Task: estimate the B3LYP-D4/C-PCM result for the third transition state in the aqueous cleavage of the Ge-O bond of GeF3-OSi(OH)3 (a cluster model of a silicate of Ge) by F⁻ (3 further explicit waters, etchant at 1 mol/L, associative path; at this point: 2 H transfers).
Answer: length of the Ge–O bond to the leaving group 1.958 Å and magnitude of the imaginary wavenumber 446 cm^-1

Q: What does HISS give for magnesium at the aluminum position (MgAl) in α-Al₂O₃ (R-3c, #167) (overall spin moment 2 μB when the defect charge is +1, 1 μB when it is 0) (remark: such values missed their lab check)?
A: The effective phonon energy ħΩ in charge state +1, along the +1/0 configuration coordinate is 54 meV, the E(q = 0, Req of q = +1) − E(q = 0, Req of q = 0) is 1.88 eV, the electron–phonon coupling strength (Huang–Rhys factor) in charge state 0, from the geometry of charge state +1 is 28, the effective phonon energy ħΩ in charge state 0, along the +1/0 configuration coordinate is 61 meV and the emission FWHM at 0 K for electron capture in charge state +1 is 0.83 eV.

Q: What does HSE06 on r2SCAN geometries give for the recoil ejection of Si(OH)2 from the surface of Si0.5Ge0.5(100)-(2×1), with one H on each dimer atom, then modified (added O: 13.1 per nm²) (kick along the outward normal to the group Si(OH)2 as a whole, which has 2 Si-O bonds to the surface and whose Si lies 1.80 Å below the highest atom, 1.22 nm² cell at 0 K) (remark: not checked against measurements)?
A: The rigid separation energy of neutral Si(OH)₂ from the surface (no atoms relaxed) is 9.85 eV.

Task: estimate the r2SCAN ΔSCF on r2SCAN+rVV10 geometries result for a Hf atom (in Cl2Hf; bonded to 2 Cl, and to 3 Ta of the surface) of reacted HfCl4 (split into Cl2Hf (on Ta) and 2 × Cl (on Ta)) on bare θ-TaN(0001), ending in Ta (1.12 nm⁻² coverage) (remark: not checked against measurements; the surface is metastable, as it has a lower form; other products may be lower; less sure for a transition metal in a compound).
Answer: XPS chemical shift of Hf 4f7/2 vs. Hf bonded to 4 Cl in HfCl₄(g) (adsorbate-free surface work function added) -4.37 eV, Hf 4f7/2 binding-energy shift excluding final-state relaxation, with the pre-adsorption surface work function added (reference: Hf bonded to 4 Cl in gas-phase HfCl₄) -0.81 eV and final-state (FS) term of the Hf 4f7/2 CLS (ref. Hf bound to 4 Cl in HfCl₄ gas, adsorbate-free surface WF added) -3.56 eV

Task: estimate the LAK ΔSCF on r2SCAN geometries result for a Ga atom (with a share of the trapped electrons; neighbours O at 1.86, 1.91 and 1.95 Å; nearest metal Ga at 2.35 Å; 1.95 Å from the defect) at an O vacancy holding one H (charge -1; as H on metal; the missing O was bonded to 3 Ga; nearest metals Ga at 1.7 Å, Ga at 2.0 Å, Ga at 2.2 Å, Ga at 3.0 Å and Zn at 3.3 Å) in a-InGaZnO₄ (cooling rate 3 K/ps) (remark: not checked against measurements; a learned potential made the glass; metals trap two of the electrons, and in HSE06 such forms are almost never as stable as charge +1; without the cell's charged background, about 0.2 eV higher per unit of positive charge).
Answer: Ga 2p core-level binding energy shift relative to the Ga average in the defect-free film -0.19 eV

Q: What does RPBE//rev-vdW-DF2 give for the reaction TiCpCl3(g) → 1/4 TiC(s) + 7/2 C(s) + 3/4 TiCl4(g) + 5/4 CH4(g) (remark: this method missed its lab check, putting depositions too far uphill)?
A: The ZPE-uncorrected reaction energy (electronic energies only) is -1.19 eV, the free energy of reaction, ΔGr, at 200 °C and a partial pressure of 1 bar for each gas is -1.77 eV, the free energy of reaction, ΔGr, at 300 °C and a partial pressure of 1 bar for each gas is -1.87 eV and the free energy of reaction, ΔGr, at 400 °C and a partial pressure of 1 bar for each gas is -1.96 eV.

Task: estimate the HISS + one-dimensional multiphonon theory with HSE06 coupling result for a missing sulfur atom (VS) in zincblende SZn (F-43m, #216) (overall spin moment 0 μB when the defect charge is 0, 1 μB when it is -1) (remark: other routes probably dominate; such values missed their lab check badly, and real capture can be far faster).
Answer: direct NMP electron capture cross section, 300 K, charge state 0 1.3e-18 cm²

Task: estimate the PBEsol ΔSCF on HSE06 geometries result for a Hf atom (bonded to 6 O at 1.95 to 2.33 Å; 2.2 Å from the defect's centre; 1.1 Å into the monoclinic HfO2 from the interface) at an O vacancy (charge +1; spin moment 1 μB; 0.8 Å into the monoclinic HfO2 from the interface) in a stack of m-HfO₂(001)/a-SiO₂ heterostructure (remark: atoms' shifts narrowly missed their lab check; one small model of the interface; the frozen core made Hf's shifts 21% too large in test molecules).
Answer: Hf 4f initial-state shift referenced to the same atom without the defect 0.64 eV

Q: What does r2SCAN ΔSCF on r2SCAN+rVV10 geometries give for a surface O atom (bonded to H and Ga, and to Ga of the adsorbate; 0.3 Å below the adsorbate-free surface's top heavy atom; one of 2 alike) beside the adsorbed product of the step O-GaMe2* → O-Ga(CH2)* + CH4 (earlier: GaMe3 binds at O-H and loses Me as CH4) on hydroxylated β-Ga₂O₃(010) at a terminal OH coverage of 5.8 nm⁻² and a bridging OH coverage of 5.8 nm⁻² (0.73 nm⁻² coverage) (remark: its lab check passed, but had no case like this; the product may have lower forms)?
A: The O 1s binding energy (referenced to the vacuum level of the adsorbate-free surface, calibrated to one measured line) is 537.71 eV, the O 1s chemical shift referenced to the substrate's own O 1s line is 1.97 eV, the O 1s CLS in the initial-state approximation, relative to the substrate peak is 1.10 eV and the final-state term of ΔEB(O 1s) relative to the substrate peak is 0.87 eV.

Task: estimate the HSE06 at r2SCAN's lattice result for a pair made of silicon at the zirconium position and silicon at the zirconium position (SiZr–SiZr) in monoclinic O₂Zr (P2₁/c, #14) (charge 0, C1 symmetry, local vibrational mode: the highest of 3) (remark: its lab check passed, but had no case like this).
Answer: harmonic frequency calculated in the 72-atom host supercell with one k-point 945 cm^-1

Task: estimate the r2SCAN ΔSCF on r2SCAN+rVV10 geometries result for a C atom (bonded to O and Co, and to Ir of the surface; one of 2 alike) of intact adsorbed CoCp(CO)2 on (111) surface of iridium with 25% of its fcc hollows occupied by oxygen in a 2×2 superstructure (0.98 nm⁻² coverage) (remark: not checked against measurements; at best metastable, as a reacted form is lower; a bond of the surface opens).
Answer: vacuum-referenced C 1s binding-energy shift ΔEb (adsorbate-free work function φ added) from C attached to O and Co in gaseous (η⁵-C₅H₅)Co(CO)₂ -1.32 eV, initial-state part of the C 1s shift (relative to C bonded to O and Co in gaseous CoCp(CO)2, after adding the adsorbate-free surface's work function) 1.54 eV and final-state (screening) part of the C 1s shift (relative to C bonded to O and Co in gaseous CoCp(CO)2, after adding the adsorbate-free surface's work function) -2.86 eV

Task: estimate the transition-state theory with Eckart tunneling on ωB97M-V//ωB97X-D3(BJ) result for the gas-phase ligand exchange Ti(N(CH3)2)4 + Al(CH3)2Cl → Ti(N(CH3)2)3Cl + Al(N(CH3)2)(CH3)2 (remark: not checked against measurements; a lower saddle may exist; overstated, as the saddle lies below the reactants).
Answer: base-10 logarithm of the high-pressure-limit probability of reaction per collision at 100 °C 0.0, base-10 logarithm of the high-pressure-limit probability of reaction per collision at 200 °C -0.1, base-10 logarithm of the high-pressure-limit probability of reaction per collision at 300 °C -0.9 and base-10 logarithm of the high-pressure-limit probability of reaction per collision at 400 °C -1.8

Task: estimate the DFT-HSE06 result for Ga substituting for Si near the a-SiO₂/a-InGaZnO₄ interface (1.8 Å from interface 2 in a-SiO₂, coordinated by 4 O) (remark: one site in one model; a metastable level; not converged with the cell's size; this method missed its lab check).
Answer: (0/-1) charge transition level above the VBM of amorphous InGaZnO₄ 0.82 eV, (0/-1) charge transition level below the CBM of amorphous InGaZnO₄ 1.80 eV, (0/-1) charge transition level above the VBM of amorphous SiO₂ 1.86 eV and (0/-1) charge transition level below the CBM of amorphous SiO₂ 5.61 eV

Task: estimate the rev-vdW-DF2 result for c-CCH₂CH₂CHCCH₂CHCH/Rh(100).
Answer: d(C_ads–Rh_surf), shortest 2.03 Å and longest C-C bond length in the adsorbate 1.55 Å

Q: What does RPBE//r2SCAN+rVV10 give for the ligand transfer F* + SiHCl(CH3)2 → Cl* + SiHF(CH3)2, which hands Cl to a top Al atom (originally bonded to 5 F) on α-AlF₃ (11-20) (1.39 nm^2 surface supercell) (remark: not checked against measurements; the ligand ends on another atom)?
A: The energy of the separated products relative to the separated reactants is 0.05 eV and the desorption energy of the product molecule is -0.17 eV.

Task: estimate the PBEsol ΔSCF on r2SCAN+rVV10 geometries result for an O atom (bonded to P, and to Cu of the surface) of intact adsorbed BuPO3H2 on clean Cu(111) (0.67 nm⁻² coverage) (remark: its lab check passed, but had no case like this).
Answer: O 1s binding energy (referenced to the Fermi level, calibrated to one measured line) 531.34 eV

Task: estimate the rev-vdW-DF2 result for the surface reaction SiH₃Br(a) → SiH₂Br(a) + H(a) on the Si termination of HfSi(210) (unit cell axes b < c < a) (remark: it probably has a faster way to split).
Answer: breaking Si-H bond distance at the TS 2.02 Å, magnitude of the imaginary vibrational wavenumber at the saddle point, slab kept rigid 397 cm^-1, Bader charge on the adsorbate in the transition state (net) -0.89 e and ΔE_ZPE‡ for the forward reaction -0.07 eV

Q: What does optB88-vdW//rev-vdW-DF2 give for the Pt(111) surface with adsorbed Pt(cyclo[C(CH₂)CHCHCHCH])(CH₃)₃ (remark: the same calculation in rev-vdW-DF2 missed its lab check; an adsorbate's ring lies on the surface, and has nearly left its metal)?
A: The formation energy E_f with respect to solid platinum and gaseous CH₄ and H₂ is 7.42 eV.

Q: What does transition-state theory on r2SCAN+rVV10 give for the etch step (*Ge)2(*GeH)Ge(OH) + HF(g) + HF(g) → (*Ge)(*GeH)GeF(OH) + *GeH + HF(g) (HF breaking the Ge-Ge back bond, with a second HF as the proton's relay) on Ge(100)-(2×1), with one OH and one H on each dimer, and every OH on the same side of the row (at the Ge that starts bonded to O at 1.80, Ge at 2.44, Ge at 2.45 and Ge at 2.52 Å, whose 2.44 Å bond breaks, 1.28 nm² cell) (remark: this method missed its lab check on barriers; the relay never takes the proton)?
A: The base-10 logarithm of the first-order rate constant in s⁻¹ for reaction of the adsorbed reactant at 25 °C is -16.9, the base-10 logarithm of the first-order rate constant in s⁻¹ for reaction of the adsorbed reactant at 250 °C is -3.7 and the base-10 logarithm of the first-order rate constant in s⁻¹ for reaction of the adsorbed reactant at 600 °C is 3.4.

Task: estimate the DFT-r2SCAN result for a pair made of nitrogen at the arsenic position and copper at the gallium position (NAs–CuGa) in AsGa (charge -2, C3v symmetry, atom: the defect's N, with 3 Ga and 1 Cu as neighbours).
Answer: highest local vibrational mode (LVM) frequency with only this atom allowed to move 509 cm^-1, Einstein wavenumber along the intermediate principal axis (all other atoms fixed) 509 cm^-1 and Einstein-oscillator wavenumber ν̃_E for one atom vibrating along its axis of smallest force constant in an otherwise rigid lattice 382 cm^-1

Task: estimate the LAK on r2SCAN geometries result for ZnTe (F-43m) at 6.25% Cu occupancy of the Zn site (1.1×10²¹ Cu atoms per cm³) (non-SOC calculation, ordered array of charge-neutral dopants, undoped r2SCAN+rVV10 cell parameters) (remark: not checked against measurements).
Answer: ΔEV on doping (host-core aligned) 0.227 eV, Bloch spectral weight of the VB edge 87 %, copper character of the valence band edge 15 %, shift of the conduction band minimum on doping, referenced to the host atomic cores 0.074 eV, spectral weight retained by the conduction band edge 98 % and Cu contribution to the conduction band minimum 1.3 %

Task: estimate the ωB97X-D3(BJ) result for the ligand-exchange pathway from MoOCl₄ + Ga(CH₃)₃ to MoO(CH₃)Cl₃ + Ga(CH₃)₂Cl in the gas phase.
Answer: r(Mo–Cl) of the reacting bond in the first reactant 2.27 Å, Mayer's bond order for the reacting molybdenum-chlorine bond in the first-listed reactant 1.09, Mo Hirshfeld charge (first reactant) 0.82 e, r(Ga-C) for the reacting bond of reactant 2 1.97 Å, MBO of the reacting Ga–C bond in reactant 2 1.03 and Hirshfeld charge on Ga in the second reactant 0.52 e

Task: estimate the harmonic transition-state theory on optB88-vdW//rev-vdW-DF2 result for the decomposition of surface-bound SiFI₃ to surface-bound SiI₃ and F on Si-terminated ZrSi₂(021) (c < a < b) (remark: the same calculation in rev-vdW-DF2 missed its lab check on barriers; the path may rise further; only an estimate, as no saddle converged; further bonds break past the saddle).
Answer: log10 k_fwd (s⁻¹) at 200 °C 12.0, log10 k_fwd (s⁻¹) at 300 °C 12.0, log10 k_fwd (s⁻¹) at 400 °C 12.0, log10 kb (s⁻¹ per site, unit coverages) at 300 °C 3.5 and base-10 logarithm of the reactive sticking coefficient at 300 °C 0.0

Task: estimate the DFT-PBEsol result for the band of the O-H stretch of OH bonded to Hf (the highest in wavenumber of 3 such; one mode per cell) at the reacting site after the step O-Hf(NEtMe)(OH)2* + H2O → O-Hf(OH)3* + HNEtMe (earlier: Hf(NEtMe)4 binds at O-H and loses NEtMe as HNEtMe, then H2O replaces the grafted group's NEtMe with OH, releasing HNEtMe (twice)) on (101) surface of α-cristobalite SiO₂ with 4.9 Q³ silanols/nm² (supercell cross-section 1.6 nm²) (remark: not checked against measurements; the product may have lower forms; rough, from few k-points).
Answer: IIR per cell (in-plane, x + y) 77 km/mol

Task: estimate the ωB97M-V/C-PCM//B3LYP-D4 result for aqueous-phase Si-C bond scission by acidic hydrolysis (H₃O⁺) in the SiF₃-CH₂Si(OH)₃ cluster model of SiC or SiCO (1 M etchant, 3 more waters treated explicitly, associative channel) (remark: this method missed its lab check; the change with temperature is unreliable; probably too high, as the hydronium must stay beside the bond).
Answer: log10 of the pseudo-first-order Eyring rate constant per bond in s⁻¹ at 80 °C and 1 mol/L etchant -18.3 and log10 of the pseudo-first-order Eyring rate constant per bond in s⁻¹ at 160 °C and 1 mol/L etchant -14.7

Q: What does HSE06 ΔSCF on r2SCAN geometries give for an O atom (of a hydroxyl; neighbours Ga at 1.92 Å (which has 4 O), In at 2.15 Å (6 O); H at 0.989 Å; 0.99 Å from the defect) at an O vacancy holding two H (charge +2; as one H on metal and a hydroxyl; the missing O was bonded to 1 In, 1 Ga and 1 Zn; nearest metals Ga at 1.7 Å, In at 2.3 Å, Zn at 2.4 Å, In at 3.3 Å and Zn at 3.4 Å) in a-InGaZnO (In:Ga:Zn = 2:1:2) (remark: a learned potential made the glass; without the cell's charged background, about 0.2 eV higher per unit of positive charge)?
A: The O 1s core-level binding energy shift relative to the O average in the defect-free film is 1.72 eV.

Q: What does LDA on r2SCAN+rVV10 geometries give for the LaNiO₃(001)/wz-GaN(0001)/LaNiO₃(001) heterostructure in short circuit with NiO₂ electrode termination at both interfaces (single domain, 8 cation planes thick, cubic perovskite LaNiO₃ strained to the film's lattice) (remark: the same calculation in HSE06 missed its lab check; an electrode reconstructed; an interface reacted; sensitive to spin; in GaN, electron barriers came out too high and hole barriers too low)?
A: The Φn (P pointing away from the interface) is 1.00 eV, the conduction-band offset from the electrode Fermi level (P toward the interface) is 0.95 eV, the hole barrier height for polarization directed away from the interface is 0.98 eV and the Φp (P pointing toward the interface) is 1.03 eV.

Task: estimate the DD-PBE0 on HSE06 geometries result for a pair made of a missing nitrogen atom and beryllium at the boron position (VN–BeB) in h-BN (at the measured lattice, charge +1, spin 1/2, about Cs symmetry, nucleus: B with 3 N at 1.40 to 1.48 Å, 2.57 Å from the atom with the most spin, mean of 2 alike) (remark: this charge is never the stable one).
Answer: a_iso(¹¹B) 7.32 MHz, axial part b of the boron-11 hyperfine tensor (where A∥ = a + 2b) 1.00 MHz, boron-11 quadrupole coupling constant (QCC) 3.64 MHz and integrated spin magnetization in the atom's Voronoi volume 0.003 electrons

Q: What does r2SCAN+rVV10 give for the non-polar Pbcn phase of HfO₂ with 3.12% of the cations replaced by Sr and 6.25% by Nb (zero stress, one Hf₂₉Nb₂SrO₆₄ special quasirandom structure (SQS))?
A: The O effective coordination number is 2.8 and the average first-shell bond length of O is 2.074 Å.

Q: What does DFT-r2SCAN give for the phosphorus self-interstitial (Pᵢ) in GaP (spin magnetic moments of 0 and 1 μB in charge states +1 and 0, respectively, metastable in charge state 0) (remark: the carrier changes its orbital on the way; from an extrapolated curve; such barriers missed their lab check, and real ones can be far lower)?
A: The classical barrier for electron capture at charge state +1 (configuration-coordinate diagram) is 0.06 eV.

Task: estimate the DFT-r2SCAN result for solute O at the asymmetric Σ75 (3 -4 0)/(2 -11 10) interface between two CsCl-type NiAl grains misoriented by 52.2° (most stable arrangement found, 1.63 solute atoms per nm²) (remark: not checked against measurements; the solute changed the boundary's structure; counted from an added atom in the bulk, though it's lower there on a host's site; a lower structure may exist; may depend on the cell's size).
Answer: segregation energy from an interstitial site in bulk NiAl (negative if bound) (mean per solute atom) -2.76 eV

Task: estimate the ωB97X-D3(BJ) result for the transition state of the gas-phase oxidative addition Rh(EtCp) + HF → RhH(EtCp)F (along the triplet reaction path).
Answer: r_F–H (breaking bond) 1.40 Å, breaking-bond F-H MBO 0.28, Rh-F distance (forming bond) 2.09 Å, Mayer bond order of the forming Rh-F bond 0.44, Rh-H distance (forming bond) 1.56 Å and Mayer bond order of the forming Rh-H bond 0.64